Relaxed structures from a DFT study of a Ru vacancy in a stack of amorphous Al2O3 between Ru(0001) electrodes

They can include metastable forms and reference structures, such as a clean host or a free molecule. Learned potentials proposed many of the starting structures, and made any amorphous part.

A periodic cell (Al56O84Ru74), relaxed in r2SCAN:
214
Lattice="9.7515 0 0 0.3751 9.7442 0 0.039 -0.5959 27.3026" pbc="T T T"
Ru 3.327 0.375 0.042
Ru 8.581 1.692 0.044
Ru 4.006 2.947 0.029
Ru 9.348 4.263 0.012
Ru 4.764 5.541 -0.001
Ru 2.953 7.557 0.033
Ru 5.523 8.207 0.043
Ru 8.224 8.862 0.012
Ru 5.966 1.019 0.068
Ru 1.41 2.338 0.054
Ru 2.14 4.998 0.051
Ru 0.328 6.843 0.055
Ru 6.31 5.145 2.026
Ru 7.451 0.595 2.101
Ru 0.332 1.196 2.089
Ru 2.93 1.907 2.137
Ru 5.552 2.57 2.073
Ru 8.181 3.21 2.053
Ru 1.03 3.838 2.124
Ru 3.677 4.486 2.087
Ru 8.929 5.803 2.084
Ru 1.807 6.464 2.105
Ru 4.439 7.087 2.082
Ru 7.069 7.735 2.053
Ru 9.721 8.418 2.075
Ru 2.52 9.068 2.075
Ru 5.188 9.684 2.072
Ru 3.296 0.392 4.221
Ru 5.907 1.052 4.217
Ru 8.572 1.698 4.213
Ru 4.078 2.998 4.227
Ru 6.708 3.611 4.209
Ru 9.299 4.318 4.23
Ru 2.188 4.897 4.228
Ru 4.793 5.608 4.212
Ru 7.428 6.232 4.221
Ru 0.287 6.889 4.213
Ru 2.946 7.556 4.205
Ru 5.598 8.177 4.213
Ru 8.201 8.831 4.211
Ru 1.441 2.322 4.253
Ru 4.807 -0.053 6.326
Ru 7.439 0.618 6.336
Ru 6.305 5.135 6.338
Ru 1.8 6.47 6.306
Ru 0.307 1.222 6.371
Ru 2.932 1.89 6.386
Ru 5.582 2.547 6.359
Ru 8.2 3.207 6.379
Ru 1.042 3.853 6.392
Ru 3.682 4.505 6.372
Ru 8.937 5.8 6.369
Ru 4.443 7.089 6.359
Ru 7.056 7.729 6.386
Ru 9.719 8.422 6.354
Ru 2.525 9.055 6.364
Ru 3.325 0.351 8.42
Ru 5.893 0.993 8.398
Ru 8.587 1.633 8.424
Ru 1.442 2.334 8.437
Ru 4.061 3.008 8.399
Ru 6.66 3.628 8.407
Ru 2.21 4.97 8.419
Ru 4.806 5.616 8.405
Ru 7.452 6.237 8.426
Ru 0.303 6.886 8.419
Ru 2.912 7.503 8.384
Ru 5.529 8.184 8.436
Ru 8.224 8.805 8.382
Ru 1.08 9.464 8.409
Ru 9.332 4.315 8.463
O 4.785 -0.054 9.932
O 6.27 3.39 10.299
O 8.66 1.112 10.473
Al 2.692 4.007 10.664
Al 7.834 7.2 10.8
O 1.576 2.501 11.042
Al 9.544 2.478 11.102
O 8.938 4.178 11.105
O 7.299 8.79 11.335
Al 7.118 4.424 11.375
O 6.595 6.117 11.639
Al 5.27 -0.07 11.655
O 3.996 3.634 11.886
Al 7.897 0.474 11.97
O 1.875 5.04 11.95
O 9.095 6.763 12.141
Al 9.911 5.201 12.21
O 3.943 1.056 12.445
O 6.335 1.205 12.35
Al 2.358 1.801 12.462
O 9.133 1.942 12.774
Al 5.334 2.65 12.757
O 4.945 8.445 12.765
O 6.901 3.64 12.929
Al 5.7 6.84 13.008
O 1.633 0.357 13.191
Al 3.114 4.57 13.24
O 9.019 9.233 13.289
O 4.288 5.936 13.47
Al 3.308 -0.296 13.676
Al 8.755 7.569 13.728
O 2.366 2.929 13.789
O 9.475 4.488 13.797
Al 9.751 0.663 14.017
Al 8.178 3.201 14.164
O 7.053 7.202 14.217
O 4.855 3.181 14.42
O 2.343 5.246 14.746
O 10.001 6.996 14.889
O 3.296 8.169 14.931
O 8.55 1.629 15.102
Al 0.634 5.218 15.14
O 3.694 0.732 15.183
Al 3.338 2.5 15.246
Al 3.637 6.398 15.189
O 0.567 -0.147 15.551
O 7.357 4.013 15.601
O 5.277 5.946 15.823
Al 5.564 4.137 15.882
Al 6.651 7.303 16.002
Al 1.201 7.907 16.109
O 1.879 2.321 16.415
O 7.958 8.649 16.42
Al 3.853 9.195 16.367
Al 7.75 0.699 16.464
O 3.966 3.56 16.619
O 9.79 4.761 16.643
O 2.573 6.812 16.746
O 6.242 1.418 16.84
Al 0.896 0.982 16.864
O 5.313 8.351 16.872
Al 8.138 4.588 17.154
O 7.527 6.349 17.34
O 2.14 -0.184 17.589
O 0.462 8.012 17.726
O 9.093 1.184 17.75
Al 2.685 3.094 17.809
O 6.186 3.989 17.811
Al 8.519 7.674 18.117
Al 5.642 2.276 18.168
Al 2.982 6.262 18.344
Al 5.648 7.884 18.542
O 4.726 6.36 18.601
O 3.912 1.972 18.651
O 8.637 3.941 18.837
O 2.552 4.643 18.811
O 1.256 2.56 19.001
O 7.226 8.574 19.022
Al 1.54 8.754 18.982
Al 9.234 2.26 19.212
Al 5.628 4.991 19.16
O 6.613 1.668 19.617
O 2.551 7.428 19.576
O 4.906 8.914 19.732
O 9.044 6.795 19.77
Al 1.67 3.879 20.141
O 10.046 9.16 20.146
Al 8.516 5.135 20.233
O 6.75 5.858 20.175
Al 6.126 0.007 20.272
Al 3.42 1.466 20.264
O 5.026 3.84 20.279
O 2.241 0.156 20.464
Al 3.582 8.237 20.814
Al 6.262 2.88 20.935
O 9.42 1.821 21.035
Al 8.896 8.068 21.062
O 2.697 2.874 21.155
O 7.778 3.807 21.202
O 0.531 4.753 21.16
O 4.808 1 21.302
O 7.262 -0.43 21.572
Al 0.717 0.363 21.551
O 4.881 7.304 21.811
Al 6.298 6.216 21.851
O 7.958 6.776 22.288
O 2.59 8.084 22.311
Al 8.423 2.603 22.365
O 6.49 2.364 22.605
O 9.886 8.796 22.576
Al 2.647 2.72 22.89
O 1.647 1.269 23.019
Al 0.596 4.791 22.951
Al 5.022 0.933 23.07
O 5.95 5.057 23.137
Al 7.942 -0.167 23.332
Al 4.122 7.745 23.41
O 4.207 2.43 23.595
O 9.11 3.756 23.571
O 2.141 4.234 23.588
Al 1.449 7.766 23.642
O 3.778 -0.226 23.743
O 8.663 1.388 23.704
O 0.401 6.34 23.725
Al 5.653 3.444 23.886
O 6.285 0.21 23.971
Al 8.462 6.697 24.006
O 2.96 6.756 24.351
O 5.618 7.428 24.387
Al 2.27 0.399 24.462
O 8.272 8.302 24.657
Al 5.928 5.787 24.882
Al 8.553 2.674 25.005
Al 2.881 5.127 25.038
O 1.502 8.938 24.964
O 4.625 4.601 25.113
O 6.807 3.041 25.15
O 7.648 5.703 25.155
Al 6.555 8.732 25.208
O 2.8 1.325 25.852
Ru 1.114 8.854 27.226
Ru 6.717 3.012 27.27
Ru 7.529 5.665 27.29
